When Ga8Si48Te7 (11-20) (R3m) is calculated with r²SCAN+D4, the surface energy σ is 1.43 J/m2. When AlN4Ta3 (10-10) (P63/mmc) is calculated with r²SCAN, the surface energy σ is 2.68 J/m2.